Simulation summary

1. O-site Cl in amorphous In-Ga mixed oxide ([In]:[Ga] = 2:1), for E$_{F}$ at the conduction band minimum and ½Cl$_{2}$ and ½O$_{2}$ reservoirs, at the oxygen site formerly bound to gallium at 1.87 and 1.89 Å and indium at 2.41 and 2.47 Å: DD-PBE0 (remark: a learned potential made the glass; not checked against measurements; one site in one model; includes a lasting rearrangement of the glass) formation energy in charge state +1 2.22 eV
2. In-Ga-Zn oxide (amorphous, 3:2:1 metal atomic ratio), O atom (bonded to 4 In; 3.67 Å from the defect) at interstitial H (charge -1; as a hydroxyl; nearest metals Ga at 2.3 Å, Zn at 2.6 Å, In at 2.7 Å, Ga at 2.7 Å and Ga at 3.0 Å): LAK on r2SCAN geometries (remark: such values missed their lab check; a learned potential made the glass; it may ionize in a larger cell; metals trap two of the electrons, and in HSE06 such forms are almost never as stable as charge +1) ¹⁷O quadrupolar coupling constant C_Q 3.04 MHz
3. a rearranged form of fluorinated hexagonal La2O3(0001), with F, after adsorbing 0.8 HF per nm², 1.20 nm² cell: r2SCAN+rVV10 (remark: a rebuilt layer, which a real surface needn't reach; from a provisional projection) ICOHP before modification, averaged over the intact back bonds to the F and O neighbors of surface La that goes on to bind 1 added F -3.14 eV, average ICOHP per intact back bond to F or O on the modified surface, for surface La coordinated by 1 added F -3.12 eV
4. amorphous In-Ga-Zn oxide (In:Ga:Zn = 1:1:2), O atom (bonded to 1 In, 1 Ga and 1 Zn; 3.00 Å from the defect) at an O vacancy (charge +2; the missing O was bonded to 1 In, 1 Ga and 1 Zn; nearest metals In at 2.2 Å, Ga at 2.3 Å, Zn at 2.4 Å, Zn at 3.2 Å and Zn at 3.3 Å): LAK on r2SCAN geometries (remark: such values missed their lab check; a learned potential made the glass) ¹⁷O quadrupolar coupling constant C_Q 5.41 MHz
5. wurtzite AlN in P63mc, Mg on Al's site next to a vacancy of Al, charge 0, spin 1, about Cs symmetry, nucleus: N with 3 Al at 1.89 to 1.90 Å, with the most spin: r2SCAN on HSE06 geometries (remark: the ground state is unsure; may be spin-contaminated) quadrupolar coupling constant C$_{Q}$ for nitrogen-14 5.60 MHz, site spin magnetisation (Voronoi-cell integration) 0.832 electrons
6. amorphous oxide of Ga and Zn in the atomic ratio 1:1, Ga atom (bonded to 4 O; 3.51 Å from the defect) at an O vacancy holding two H (charge +2; as one H on metal and a hydroxyl; the missing O was bonded to 2 Ga and 1 Zn; nearest metals Ga at 1.9 Å, Ga at 1.9 Å, Ga at 3.5 Å, Zn at 3.8 Å and Ga at 3.8 Å): HSE06 on r2SCAN geometries (remark: such values missed their lab check; a learned potential made the glass; includes a lasting rearrangement of the glass) ⁷¹Ga quadrupolar coupling constant C_Q -18.5 MHz
7. amorphous oxide of In and Zn in the atomic ratio 1:1, In atom (with a share of the trapped electrons; neighbours O at 2.13, 2.17, 2.19 and 2.45 Å; nearest metal Zn at 2.73 Å; 1.84 Å from the defect) at an O vacancy (charge 0; the missing O was bonded to 2 In and 2 Zn; nearest metals Zn at 1.7 Å, In at 1.8 Å, In at 2.1 Å, Zn at 2.3 Å and Zn at 3.0 Å): HSE06 ΔSCF on r2SCAN geometries (remark: not checked against measurements; a learned potential made the glass) ΔE$_{B}$(In 3d) with respect to the pristine-film In average -0.49 eV
8. bare (10$\bar{1}$0) facet of hexagonal wurtzite ZnO, F atom (in F5W; bonded to W, and to Zn of the surface) of the adsorbed product of the step WF6 → WF5* + F*, areal coverage of 0.75 per square nanometer: r2SCAN ΔSCF on r2SCAN+rVV10 geometries (remark: not checked against measurements; the product may have lower forms; less sure, as electrons probably drifted into a level that the hole pulls down) E$_{B}$(F 1s) − E$_{B}$(F 1s, F bonded to W in WF$_{6}$ gas) -2.20 eV, final-state contribution to the F 1s core-level shift relative to F bonded to W in gas-phase WF$_{6}$ -1.32 eV